Substitutional Ta on the Ga site (Ta_Ga) in ZnInGaO4 (IGZO) (R3m, no. 160) (ordered model, q = +2, n_def = 1×10²⁰ cm⁻³, without phonon-carrier scattering) was studied in PBEsol (partly with r2SCAN force constants) + T-matrix and Boltzmann transport (remark: the same calculation in r2SCAN missed its lab check on dopants that give free carriers; the defect's scattering is probably a little low; the real, disordered material conducts heat much less well), where its lattice thermal conductivity along the c axis at 300 K equals 14.5 W m⁻¹ K⁻¹.
Substitutional P on the N site (P_N) in beta-trisilicon tetranitride (defect in charge state -2 on the 6h N site, P in off-site relaxation, free carriers not counted as phonon scatterers, 1×10²⁰ cm⁻³, directional average) was studied in r2SCAN + T-matrix and Boltzmann transport (remark: this method missed its lab check on dopants that give free carriers; this method makes the pure crystal's conductivity far too high), where its lattice thermal conductivity at 300 K with defect scattering from the mass difference only equals 166 W m⁻¹ K⁻¹.
Within r2SCAN + T-matrix and Boltzmann transport, Ir on Ga's site in zinc-blende GaAs (F-43m) (charge +1, 1 unpaired electron, no free-carrier scattering, 1e20 defects/cm³) (remark: this method missed its lab check on dopants that give free carriers; leaves out scattering by the defect's spin or reorientation; rough, as its electronic state depends on the k-points) is found to have a lattice thermal conductivity at 300 K with defect scattering from the mass difference only of 26.1 W m⁻¹ K⁻¹.
Within HSE06 (partly with r2SCAN force constants) + T-matrix and Boltzmann transport, substitutional Cr on the Zn site (Cr_Zn) in zincite (zinc monoxide) (charge state +1, 3 unpaired electrons, free-carrier scattering neglected, directionally averaged) (remark: the same calculation in r2SCAN missed its lab check on dopants that give free carriers; the defect's scattering is probably a little low; leaves out scattering by the defect's spin or reorientation) is found to have a κ_L at 300 K with 1 × 10¹⁷ defects/cm³ of 54.1 W m⁻¹ K⁻¹, a phononic thermal conductivity at 300 K with 1 × 10¹⁸ defects per cubic centimeter of 53.8 W m⁻¹ K⁻¹, a phononic thermal conductivity at 300 K with 1 × 10¹⁹ defects per cubic centimetre of 51.1 W m⁻¹ K⁻¹, a lattice heat conductivity for 1 × 10²⁰ defects per cubic centimetre at 300 K of 37.7 W m⁻¹ K⁻¹ and a κ_L at 300 K with 1 × 10²¹ defects/cm³ of 15.8 W m⁻¹ K⁻¹.
The Mg interstitial (Mg_i) in alpha-gallium sesquioxide (charge state +2, free-carrier scattering neglected, directionally averaged) was studied in HSE06 (partly with r2SCAN force constants) + T-matrix and Boltzmann transport (remark: the same calculation in r2SCAN missed its lab check on dopants that give free carriers; the defect's scattering is probably a little low), where its κ_L at 300 K with 1 × 10¹⁷ defects/cm³ equals 14.7 W m⁻¹ K⁻¹, its phononic thermal conductivity at 300 K with 1 × 10¹⁸ defects per cubic centimeter equals 14.7 W m⁻¹ K⁻¹, its phononic thermal conductivity at 300 K with 1 × 10¹⁹ defects per cubic centimetre equals 14.3 W m⁻¹ K⁻¹, its lattice heat conductivity for 1 × 10²⁰ defects per cubic centimetre at 300 K equals 12.1 W m⁻¹ K⁻¹ and its κ_L at 300 K with 1 × 10²¹ defects/cm³ equals 6.95 W m⁻¹ K⁻¹.
Within r2SCAN + T-matrix and Boltzmann transport, substitutional Ni on the Hf site (Ni_Hf) in monoclinic hafnium(IV) oxide (P2_1/c, no. 14) (orientation-averaged, defect charge -2, spin moment 2 μ_B, concentration 1·10²⁰ cm⁻³, neglecting scattering by free electrons and holes) (remark: this method missed its lab check on dopants that give free carriers; the defect's scattering is probably a little low; leaves out scattering by the defect's spin or reorientation; the host's anharmonic force constants fit less well than usual) is found to have a lattice thermal conductivity at 300 K with a boundary scattering length of 20 nm of 4.80 W m⁻¹ K⁻¹, a lattice thermal conductivity at 300 K with a boundary scattering length of 100 nm of 7.21 W m⁻¹ K⁻¹ and a lattice thermal conductivity at 300 K with a boundary scattering length of 1000 nm of 9.91 W m⁻¹ K⁻¹.
Within r2SCAN + T-matrix and Boltzmann transport, substitutional Re on the Mg site (Re_Mg) in rock-salt magnesium monoxide (defect charge -1, concentration 1e20 cm⁻³, carrier-phonon scattering not included) (remark: this method missed its lab check on dopants that give free carriers) is found to have a lattice thermal conductivity at 300 K with defect scattering from the mass difference only of 41.8 W m⁻¹ K⁻¹.
Within HSE06 (partly with r2SCAN force constants) + T-matrix and Boltzmann transport, V on In's site in wurtzite InN (P63mc) (charge +2, no free-carrier scattering, 1e20 defects/cm³, averaged over directions) (remark: the same calculation in r2SCAN missed its lab check on dopants that give free carriers; the defect's scattering is probably a little low; the change in the bonds probably reaches beyond the atoms calculated; from a small supercell, whose images affect the defect strongly) is found to have a lattice thermal conductivity at 300 K with a boundary scattering length of 20 nm of 9.45 W m⁻¹ K⁻¹, a lattice thermal conductivity at 300 K with a boundary scattering length of 100 nm of 19.6 W m⁻¹ K⁻¹ and a lattice thermal conductivity at 300 K with a boundary scattering length of 1000 nm of 37.8 W m⁻¹ K⁻¹.
Within PBEsol (partly with r2SCAN force constants) + T-matrix and Boltzmann transport, interstitial Co in diamond cubic Si (Fd-3m) (charge +1, 2 unpaired electrons, no free-carrier scattering, 1e20 defects/cm³) (remark: the same calculation in r2SCAN missed its lab check on dopants that give free carriers; leaves out scattering by the defect's spin or reorientation; sensitive to a small gap between the defect's levels) is found to have a lattice thermal conductivity at 300 K with a boundary scattering length of 20 nm of 12.0 W m⁻¹ K⁻¹, a lattice thermal conductivity at 300 K with a boundary scattering length of 100 nm of 22.4 W m⁻¹ K⁻¹ and a lattice thermal conductivity at 300 K with a boundary scattering length of 1000 nm of 36.2 W m⁻¹ K⁻¹.
Within r2SCAN + T-matrix and Boltzmann transport, substitutional Sb on the Se site (Sb_Se) in zinc-blende ZnSe (F-43m, no. 216) (defect charge -1, concentration 1e20 cm⁻³, carrier-phonon scattering not included) (remark: this method missed its lab check on dopants that give free carriers; the defect's scattering is probably a little low; the change in the bonds probably reaches beyond the atoms calculated) is found to have a κ_lat at 300 K with the defect modeled as a pure force-constant perturbation of 16.5 W m⁻¹ K⁻¹.
The Ta interstitial (Ta_i) in hexagonal gallium mononitride (defect charge +3, concentration 1e20 cm⁻³, carrier-phonon scattering not included) was studied in r2SCAN + T-matrix and Boltzmann transport (remark: this method missed its lab check on dopants that give free carriers; the defect's scattering is probably a little low), where its 300 K lattice thermal conductivity k_⊥c equals 51.8 W m⁻¹ K⁻¹ and its lattice thermal conductivity along the c axis at 300 K equals 40.1 W m⁻¹ K⁻¹.
Substitutional Cd on the In site (Cd_In) in cubic diindium trioxide (In(C2) site, q = -1, without phonon-carrier scattering, n_def = 1e20 cm⁻³) was studied in r2SCAN + T-matrix and Boltzmann transport (remark: this method missed its lab check on dopants that give free carriers; the defect's scattering is probably a little low), where its κ_lat at 300 K with the defect modeled as a pure force-constant perturbation equals 12.9 W m⁻¹ K⁻¹.
The W interstitial (W_i) in BN (boron nitride) (F-43m, no. 216) (uncharged) was studied in HSE06 (partly with r2SCAN force constants) + T-matrix and Boltzmann transport (remark: the same calculation in r2SCAN missed its lab check; from a small supercell, whose images affect the defect strongly), where its κ_L at 300 K with 1 × 10¹⁷ defects/cm³ equals 890 W m⁻¹ K⁻¹, its phononic thermal conductivity at 300 K with 1 × 10¹⁸ defects per cubic centimeter equals 800 W m⁻¹ K⁻¹, its phononic thermal conductivity at 300 K with 1 × 10¹⁹ defects per cubic centimetre equals 495 W m⁻¹ K⁻¹ and its lattice heat conductivity for 1 × 10²⁰ defects per cubic centimetre at 300 K equals 155 W m⁻¹ K⁻¹.
Within r2SCAN + T-matrix and Boltzmann transport, substitutional Ti on the C site (Ti_C) in 3C-carborundum (F-43m, no. 216) (defect charge +1, 1 unpaired spin, Ti shifted off its lattice site, akin to an interstitial-vacancy complex, no phonon scattering by electrons or holes, 1E20 defects/cc) (remark: this method missed its lab check on dopants that give free carriers; the defect's scattering is probably a little low; leaves out scattering by the defect's spin or reorientation; may not be converged in the phonon mesh) is found to have a κ_lat at 300 K with the defect modeled as a pure force-constant perturbation of 221 W m⁻¹ K⁻¹.
Within PBEsol (partly with r2SCAN force constants) + T-matrix and Boltzmann transport, substitutional N on the Sb site (N_Sb) in cubic gallium(III) antimonide (uncharged) (remark: the same calculation in r2SCAN missed its lab check; the host's gap nearly or wholly closes in this functional; sensitive to a small gap between the defect's levels) is found to have a κ_L at 300 K with 1 × 10¹⁷ defects/cm³ of 29.9 W m⁻¹ K⁻¹, a phononic thermal conductivity at 300 K with 1 × 10¹⁸ defects per cubic centimeter of 29.7 W m⁻¹ K⁻¹, a phononic thermal conductivity at 300 K with 1 × 10¹⁹ defects per cubic centimetre of 27.6 W m⁻¹ K⁻¹, a lattice heat conductivity for 1 × 10²⁰ defects per cubic centimetre at 300 K of 18.8 W m⁻¹ K⁻¹ and a κ_L at 300 K with 1 × 10²¹ defects/cm³ of 8.41 W m⁻¹ K⁻¹.
Interstitial P in cubic BAs (F-43m) (charge +1, no free-carrier scattering, 1e20 defects/cm³) was studied in PBEsol (partly with r2SCAN force constants) + T-matrix and Boltzmann transport (remark: the same calculation in r2SCAN missed its lab check on dopants that give free carriers; from a small supercell, whose images affect the defect strongly), where its κ_lat at 300 K with defect-induced IFC changes alone (defect mass set to zero) equals 81.4 W m⁻¹ K⁻¹.